Computed values

r²SCAN ΔSCF run on underdense amorphous InGaZnO₄ of density 4.75 g/cm³, O atom (neighbours Ga at 1.84 Å (which has 4 O), Ga at 1.90 Å (4 O), In at 2.11 Å (4 O); 2.3 Å from the defect) at an O vacancy (charge +2; the missing O was bonded to 1 In and 2 Ga; nearest metals In at 2.5 Å, Ga at 2.6 Å, Ga at 2.8 Å, Zn at 3.3 Å and Zn at 3.3 Å) (remark: not checked against measurements; a learned potential made the glass; without the cell's charged background, about 0.2 eV higher per unit of positive charge) finished: ΔBE(O 1s) relative to the O mean in the defect-free film = 0.76 eV
r²SCAN ΔSCF run on c-Si, nearest-neighbor C_Si–Oᵢ pair, charge 0, atom: O with 2 Si at 1.61 to 1.63 Å, part of the defect (remark: such values missed their lab check; one k-point can split like atoms by about 0.3 eV) finished: ΔE_B(O 1s) relative to O_i (q = 0) = 0.16 eV, initial-state component of the O 1s XPS chemical shift, referenced to the oxygen interstitial in the 0 charge state = 0.18 eV, final-state screening term in ΔE_B(O 1s) relative to O_i(q = 0) = -0.02 eV
r²SCAN ΔSCF run on ordered Hf₀.₅Zr₀.₅O₂ (space group Pc, No. 7), Nᵢ center, polar orthorhombic phase, Hf and Zr in alternate (001) planes, charge +3, atom: O with 1 N at 1.43 Å, 2 Hf at 2.17 to 2.61 Å and 1 Zr at 2.39 Å, 1.4 Å from the defect (remark: such values missed their lab check) finished: O 1s core-level shift relative to the same site in the perfect crystal = 3.55 eV, O 1s BE shift referenced to the mean over O sites in the pristine host = 3.33 eV, O 1s BE shift due to initial-state effects, relative to the same lattice site in the pristine bulk = 3.41 eV, final-state term of the O 1s CLS (referenced to the equivalent site in the defect-free bulk) = 0.14 eV
r²SCAN ΔSCF run on diamond-cubic Ge, nearest-neighbor N_Ge–Oᵢ pair, at the measured lattice, charge -1, atom: O with 2 Ge at 1.77 to 1.81 Å, part of the defect (remark: such values missed their lab check; one k-point can split like atoms by about 0.3 eV) finished: ΔE_B(O 1s) relative to O_i (q = 0) = 0.02 eV, initial-state component of the O 1s XPS chemical shift, referenced to the oxygen interstitial in the 0 charge state = 0.03 eV, final-state screening term in ΔE_B(O 1s) relative to O_i(q = 0) = -0.01 eV
PBEsol ΔSCF on HSE06 geometries run on SiO2 on the polar faces of GaN, O atom (bonded to 1 Si at 1.56 Å and 1 Ga at 1.78 Å with an angle of 143°; 5.1 Å from the defect's centre; 1.7 Å into the amorphous SiO2 from the interface at the N face (000-1) of GaN) at interstitial H (charge -1; 3.7 Å into the amorphous SiO2 from the interface at the N face (000-1) of GaN) in a stack (remark: atoms' shifts narrowly missed their lab check; one small model of the interface) finished: ΔE_B(O 1s) referenced to the average line position inside the a-SiO₂ layer without the defect = -1.66 eV, ΔE_init(O 1s) relative to the mean binding energy inside defect-free a-SiO₂ = -0.92 eV, O 1s binding energy shift arising from final-state effects, relative to the average line inside the amorphous SiO₂ in the absence of the defect = -0.74 eV
HSE06 ΔSCF run on Al-doped HfO₂/SiO₂ gate stack on Si(001), O atom (bonded to 2 Si at 1.62 to 1.64 Å with an angle of 157°; 2.1 Å into the amorphous SiO2 from the Si/SiO2 interface at the channel's lower face) in a stack (remark: atoms' shifts narrowly missed their lab check; one small model of the interface) finished: ΔBE(O 1s) vs. the interior mean of the a-SiO₂ on the channel's top surface = 0.11 eV
LAK ΔSCF on r²SCAN geometries run on amorphous In-Ga-Zn oxide (In:Ga:Zn = 10:1:1), O atom (neighbours In at 2.02 Å (which has 5 O), In at 2.04 Å (5 O), In at 2.15 Å (4 O); 3.19 Å from the defect) at an O vacancy (charge 0; the missing O was bonded to 2 In and 1 Ga; nearest metals In at 1.7 Å, In at 1.8 Å, Ga at 2.2 Å, In at 3.6 Å and Zn at 3.8 Å) (remark: not checked against measurements; a learned potential made the glass; it may ionize in a larger cell) finished: ΔBE(O 1s) relative to the O mean in the defect-free film = -0.55 eV
r²SCAN ΔSCF run on monoclinic Ga₂O₃, nearest-neighbor Oᵢ–Oᵢ pair, charge 0, on the O site with 3 Ga at 1.84 to 1.94 Å, atom: O with 1 O at 1.47 Å and 3 Ga at 1.93 to 2.24 Å, bonded to the defect's own O (remark: such values missed their lab check) finished: O 1s core-level shift relative to the same site in the perfect crystal = 1.83 eV, O 1s BE shift referenced to the mean over O sites in the pristine host = 1.60 eV, O 1s BE shift due to initial-state effects, relative to the same lattice site in the pristine bulk = 1.80 eV, final-state term of the O 1s CLS (referenced to the equivalent site in the defect-free bulk) = 0.03 eV
LAK ΔSCF on r²SCAN geometries run on amorphous In-Ga-Zn oxide (In:Ga:Zn = 2:1:2), O atom (of a hydroxyl; neighbours Zn at 2.09 Å (which has 4 O), In at 2.19 Å (6 O), In at 2.20 Å (6 O); H at 0.998 Å; 1.0 Å from the defect) at interstitial H (charge +1; as a hydroxyl; nearest metals In at 2.6 Å, Zn at 2.7 Å, In at 2.7 Å, In at 2.7 Å and In at 2.8 Å) (remark: a learned potential made the glass; without the cell's charged background, about 0.2 eV higher per unit of positive charge) finished: ΔBE(O 1s) relative to the O mean in the defect-free film = 1.24 eV
HSE06 ΔSCF on r²SCAN geometries run on amorphous In-Ga-Zn oxide (In:Ga:Zn = 2:1:1), O atom (neighbours Zn at 2.01 Å (which has 4 O), In at 2.17 Å (5 O), In at 2.19 Å (5 O), In at 2.42 Å (5 O); 2.49 Å from the defect) at an O vacancy holding two H (charge 0; as two H on metals; the missing O was bonded to 2 In and 2 Zn; nearest metals Zn at 2.0 Å, In at 2.1 Å, In at 2.2 Å, Zn at 2.5 Å and Zn at 3.4 Å) (remark: not checked against measurements; a learned potential made the glass) finished: ΔBE(O 1s) relative to the O mean in the defect-free film = -0.23 eV
HSE06 ΔSCF on r²SCAN geometries run on amorphous 1:3:6 indium-gallium-zinc oxide, O atom (of a hydroxyl; neighbours Zn at 1.92 Å (which has 4 O), Zn at 2.05 Å (3 O); H at 0.982 Å; 0.98 Å from the defect) at interstitial H (charge -1; as a hydroxyl; nearest metals Zn at 2.5 Å, Zn at 2.5 Å, Zn at 2.6 Å, Zn at 2.8 Å and Zn at 3.0 Å) (remark: a learned potential made the glass; it may ionize in a larger cell; metals trap two of the electrons, and in HSE06 such forms are almost never as stable as charge +1; without the cell's charged background, about 0.2 eV higher per unit of positive charge) finished: ΔBE(O 1s) relative to the O mean in the defect-free film = -0.16 eV
HSE06 ΔSCF on r²SCAN geometries run on a-In-Zn-O (cation ratio In:Zn = 1:1), O atom (neighbours Zn at 1.92 Å (which has 4 O), In at 2.18 Å (6 O), In at 2.23 Å (5 O), In at 2.38 Å (3 O); 3.76 Å from the defect) at an O vacancy (charge 0; the missing O was bonded to 2 In and 1 Zn; nearest metals In at 1.7 Å, Zn at 2.0 Å, In at 2.2 Å, In at 3.1 Å and Zn at 3.8 Å) (remark: not checked against measurements; a learned potential made the glass) finished: ΔBE(O 1s) relative to the O mean in the defect-free film = 0.03 eV